Calculated properties

Compound, Symmetry, Case, Functional, Remark, Substitutional energy [eV]
LiRhF6, R-3, "Fe substituting for Rh, 1 in 4", PBEsol, doubtful: two programs disagree under PBEsol, -1.91
La₂InGe₂, No. 127, "substitutional gallium impurity at the indium site, 1 out of 6", HSE06, doubtful: it includes the strain energy of another functional's geometry, 0.23
RhCoAl₂, No. 225, "substitutional ruthenium impurity at the cobalt site, 1 out of 8", AM05, doubtful, -0.41
SrMg₆Ga₂, No. 123, "substitutional indium impurity at the magnesium site (site 1 of 3), 1 out of 24", vdW-DF-cx, doubtful: it includes the strain energy of another functional's geometry, -0.45
YPdZn₄, No. 216, "substitutional tantalum impurity at the yttrium site, 1 out of 4", LDA, doubtful: it includes the strain energy of another functional's geometry, 2.03
IrN2, P21/c, "Be substituting for N (site 1 of 2), 1 in 24", PBEsol, -, 1.78
HfZrSn₂S₈, No. 12, "substitutional bromine impurity at the sulfur site (next to 1 Hf, 1 Sn and 1 Zr), 1 out of 32", PBEsol, -, -0.93
iron trigallide (FeGa₃), No. 136, "substitutional nitrogen impurity at the gallium site (3-fold site), 1 out of 24", PET-OMat-S (machine-learned potential), -, 2.71